Computed values

The V_{O} defect in θ-aluminium oxide (at the O site with 3 Al neighbors (average distance 1.79 Å), spin moment 0 μB in the 0 charge state and 1 μB in the -1 charge state) was studied in r²SCAN (remark: one charge would lose its carrier to a band; from an extrapolated curve; such values missed their lab check), where its E(q = -1, Req of q = 0) − E(q = -1, Req of q = -1) equals 1.12 eV and its S (q = -1, from the q = 0 geometry) equals 17. N_{i}–S_{C} in 4H-carborundum (P63mc) (C(h) site, total magnetization 0 μ_B (q = +1) and 1 μ_B (q = 0), metastable structure at q = 0) was studied in HSE06 (remark: one charge is never the lowest (negative U); such values missed their lab check), where its E(q = +1, Req of q = 0) − E(q = +1, Req of q = +1) equals 0.60 eV, its S (q = +1, from the q = 0 geometry) equals 10, its energy of the effective phonon mode at charge +1, 1D configuration coordinate for the +1/0 transition equals 54 meV, its energy of the effective phonon mode at charge 0, 1D configuration coordinate for the +1/0 transition equals 42 meV and its photoluminescence linewidth at 0 K for recombination of a valence-band hole with the defect in charge state 0 equals 0.50 eV. Cu_{i}–La_{Hf} in m-hafnium dioxide (N↑ − N↓ equivalent to 1 μB at q = +1 and 0 μB at q = 0) was studied in HSE06 (remark: such values missed their lab check), where its E(q = +1, Req of q = 0) − E(q = +1, Req of q = +1) equals 1.80 eV and its E(q = 0, Req of q = +1) − E(q = 0, Req of q = 0) equals 1.45 eV. Within HSE06, the Pt_{Al} defect in w-aluminium nitride (N↑ − N↓ equivalent to 1 μB at q = +2 and 2 μB at q = +1) (remark: such values missed their lab check) is found to have an E(q = +2, Req of q = +1) − E(q = +2, Req of q = +2) of 0.61 eV, a S (q = +2, from the q = +1 geometry) of 11, an energy of the effective phonon mode at charge +2, 1D configuration coordinate for the +2/+1 transition of 43 meV, an E(q = +1, Req of q = +2) − E(q = +1, Req of q = +1) of 0.68 eV, a S (q = +1, from the q = +2 geometry) of 12 and an energy of the effective phonon mode at charge +1, 1D configuration coordinate for the +2/+1 transition of 45 meV.